First-principles data

crystal	system	functional	remark	Arrhenius activation energy of the reaction from the adsorbed state (400 °C) [eV]	log10 of the rate constant of the reaction from the adsorbed state in s⁻¹ (400 °C)	log10 of the reverse rate constant in s⁻¹ (400 °C)	log10 of the reaction probability per collision (400 °C)
a-SiO2 with an OH site density of 4.1 sites/nm²	reaction O-H* + MoO2Cl2 → O-MoO2Cl* + HCl at a full inhibitor layer of bis(dimethylamino)dimethylsilane (bound by SiMe2(NMe2)2 + H* → SiC4H12N* + C2H7N; 2.1 per nm²), 1.45 nm² cell, gas at 10 Pa	transition-state theory on HSE06-D3(BJ)//r2SCAN+rVV10	not checked against measurements; one patch of a glass that a learned potential made; the slab has a lower form; with estimated vibrations	0.89	6.5	11.0	-5.1